Calculated properties

Calculations on an O atom (bonded to 2 Ga and 1 Zn; 3.65 Å from the defect) at an O vacancy holding two H (charge +2; as one H on metal and a hydroxyl; the missing O was bonded to 1 Ga and 2 Zn; nearest metals Ga at 1.8 Å, Zn at 2.5 Å, Zn at 2.8 Å, In at 3.1 Å and Ga at 3.7 Å) in amorphous InGaZnO4 of low density (4.75 g/cm³) with DFT-r2SCAN (remark: such values missed their lab check; a learned potential made the glass) yield a ¹⁷O NMR quadrupolar coupling parameter C_Q of 5.23 MHz and an asymmetry parameter η of the electric field gradient tensor of 0.52.